First-principles data

Within GGA-PBE, ordered Ge0.5Si2.5N4 [Pm] (+1.5% uniaxial deformation along [010]) (remark: without LO-TO splitting) is found to have a highest-frequency Γ mode without LO–TO splitting of 1006 1/cm.